Relaxed structures from a DFT study of the aqueous cleavage of the Si-N bond of Si(OH)3-NHSi(OH)3 (a cluster model of silicon nitride) by water (helped by NH3); 3 further explicit waters

They can include metastable forms and fragments. Learned potentials proposed many of the starting structures.

The reactants' complex (18 H, 2 N, 10 O and 2 Si atoms, singlet), relaxed in B3LYP-D4 in a continuum of water:
32
pbc="F F F"
O -0.969 0.296 0.054
Si -0.012 0.058 -1.206
O 0.898 1.446 -1.488
O -0.802 -0.336 -2.595
N 1.145 -1.2 -0.963
Si 1.919 -1.738 0.463
O 3.199 -2.645 -0.033
O 2.382 -0.44 1.368
O 1.008 -2.669 1.455
O -3.354 1.368 -0.277
N 0.184 1.192 2.278
O 3.282 1.594 -0.152
O -1.543 -1.796 1.565
O -3.18 0.957 -2.965
H 1.067 0.65 2.253
H 0.41 2.284 -1.509
H -1.662 0.118 -2.78
H -1.406 -1.016 0.946
H 3.639 -3.216 0.614
H 2.809 0.31 0.873
H 0.051 -2.412 1.55
H -2.453 0.952 -0.111
H -3.988 0.792 0.176
H -0.357 0.92 1.389
H -0.352 0.951 3.118
H 0.394 2.194 2.288
H 2.442 1.654 -0.67
H 3.354 2.439 0.317
H -2.148 -2.392 1.099
H 1.301 -1.795 -1.778
H -3.378 1.116 -2.006
H -3.881 0.362 -3.274

The products' complex (18 H, 2 N, 10 O and 2 Si atoms, singlet), relaxed in B3LYP-D4 in a continuum of water:
32
pbc="F F F"
O 2.07 -2.093 -3.188
Si 1.561 -0.882 -2.172
O 2.513 -1.183 -0.851
O -0.006 -0.883 -1.879
N 2.016 0.708 -2.75
Si 0.478 1.735 0.289
O 1.364 0.561 1.028
O -0.803 1.104 -0.501
O -0.184 2.77 1.38
O 1.501 2.513 -0.713
N -1.182 -2.146 0.193
O -0.075 -1.042 2.638
O -1.884 0.96 3.024
O -3.06 0.123 0.656
H 1.635 -2.153 -4.05
H 2.268 -0.626 -0.081
H -0.539 0.319 -1.122
H 1.439 1.068 -3.513
H 0.892 -0.053 1.651
H 2.994 0.808 -3.028
H 0.408 3.288 1.947
H -1.364 1.698 2.652
H 1.774 1.937 -1.495
H -2.104 -1.689 0.253
H -0.659 -1.736 -0.645
H -0.677 -1.934 1.073
H -1.299 -3.158 0.09
H 0.332 -1.395 3.443
H -0.749 -0.372 2.93
H -2.459 0.685 2.272
H -2.323 0.574 0.175
H -3.879 0.496 0.297

An intermediate (18 H, 2 N, 10 O and 2 Si atoms, singlet), relaxed in B3LYP-D4 in a continuum of water:
32
pbc="F F F"
O 1.299 2.419 -0.787
Si -0.119 2.112 -0.028
O -1.312 1.754 -1.115
O -0.769 3.474 0.646
N 0.14 0.869 1.106
Si 1.4 -0.316 1.399
O 2.213 -0.394 2.885
O 2.634 0.776 0.7
O 1.854 -1.48 0.219
O 1.872 -0.764 -2.379
N -1.84 -1.669 0.126
O 0.14 -1.413 2.047
O -0.815 -0.605 -2.348
O -3.467 0.707 0.347
H 2.007 1.854 -0.352
H -1.158 0.929 -1.645
H -0.284 3.872 1.383
H -0.709 0.638 1.621
H 3.02 0.139 2.884
H 3.41 0.309 0.36
H 1.339 -2.297 0.279
H 1.945 -1.044 -1.427
H 2.252 -1.494 -2.89
H -2.544 -0.926 0.311
H -1.408 -1.456 -0.794
H -2.301 -2.583 0.091
H -1.106 -1.661 0.883
H 0.488 -2.182 2.52
H 0.169 -0.691 -2.472
H -1.216 -0.795 -3.209
H -4.31 0.737 -0.13
H -2.826 1.18 -0.231

An intermediate (18 H, 2 N, 10 O and 2 Si atoms, singlet), relaxed in B3LYP-D4 in a continuum of water:
32
pbc="F F F"
O 1.129 0.689 -0.198
Si 0.318 0.102 -1.436
O -0.802 1.095 -2.106
O 1.219 -0.382 -2.716
N -0.57 -1.342 -0.812
Si -1.418 -1.501 1.071
O -2.679 -0.57 0.422
O -0.118 -0.701 1.718
O -1.379 -3.14 0.71
O 3.653 -1.407 -2.091
N 0.091 2.814 1.052
O -2.407 2.085 -0.12
O -2.186 -1.791 2.595
O 3.636 -0.009 0.247
H 0.596 2.002 0.569
H -1.424 1.551 -1.492
H 2.114 -0.771 -2.535
H 4.364 -1.079 -2.663
H -3.453 -0.587 1.004
H 0.449 -0.193 1.081
H -1.728 -3.682 1.433
H 2.679 0.265 0.119
H 3.774 -0.935 -1.227
H -0.908 2.756 0.778
H 0.482 3.713 0.754
H 0.076 -2.139 -0.831
H -3.259 2.509 -0.301
H 0.177 2.733 2.07
H -2.144 -1.043 3.206
H -1.31 -1.61 -1.469
H 3.635 -0.581 1.029
H -2.609 1.152 0.141

An intermediate (18 H, 2 N, 10 O and 2 Si atoms, singlet), relaxed in B3LYP-D4 in a continuum of water:
32
pbc="F F F"
O 2.861 0.043 -0.386
Si 2.18 -0.606 -1.649
O 1.118 0.286 -2.534
O 3.186 -1.231 -2.79
N 1.128 -1.946 -1
Si -0.133 -1.429 0.391
O -0.879 -0.386 -0.641
O 1.043 -0.837 1.379
O -0.623 -3.009 0.491
O -1.107 1.425 2.658
N -3.332 0.558 -0.348
O 2.45 2.546 0.297
O -1.357 -1.009 1.85
O -0.273 2.358 0.276
H -3.577 1.133 -1.158
H 0.236 0.327 -2.112
H 4.065 -1.519 -2.501
H -2.301 -1.206 1.73
H -1.844 -0.051 -0.49
H 1.836 -0.495 0.878
H -1.234 -3.248 1.202
H -0.802 1.876 1.821
H -1.949 1.845 2.89
H -4.06 -0.156 -0.264
H -3.412 1.159 0.475
H 1.717 -2.693 -0.614
H 2.805 3.119 -0.399
H 2.652 1.606 -0.002
H -1.295 -0.049 2.202
H 0.601 -2.395 -1.758
H 0.712 2.48 0.276
H -0.412 1.502 -0.171
